GeZnTe2 (space group R-3m)
functional: DFT (LDA)
formation energy: -0.12 eV/atom